{"compound": "Ru5Ir6Co", "space_group": "Immm", "system": "(001) surface, 11.3 Å film", "method": "r²SCAN", "magnetic moment [Bohr magnetons per atom]": 0.3}
{"compound": "FeB (100)", "space_group": "Cmcm", "system": "7.1 Å film", "method": "HSE06", "magnetic moment [Bohr magnetons per atom]": 1.2}
{"compound": "Al5GaFe4", "space_group": "P4/mmm", "method": "PBEsol+SOC", "magnetic moment [Bohr magnetons per atom]": 0.1}
{"compound": "MoReVO8", "space_group": "P3m1", "method": "PBEsol+SOC", "magnetic moment [Bohr magnetons per atom]": 0.2}